Calculated properties

Task: estimate the HSE06 hybrid DFT result for the nitrogen-vacancy pair (NO–VIn) in cubic In2O3 (defect charge +1, S = 1/2, In position (6 × O, d_avg = 2.19 Å), ~C1 point symmetry) (remark: this charge is never the stable one).
Answer: combined contribution of all indium atoms to the net spin magnetisation 0.03 electrons, combined contribution of all nitrogen atoms to the net spin magnetisation 0.71 electrons and combined contribution of all oxygen atoms to the net spin magnetisation 0.26 electrons